RPBE run on pseudomorphic Pd on Al(100) (remark: the same calculation in r2SCAN+rVV10 missed its lab check on wetting) finished: adsorption energy per atom of the first monolayer, free-atom reference (positive = exothermic) = 4.23 eV, energy cost per atom of placing the first monolayer in the second layer, with the substrate's top layer above it = -0.23 eV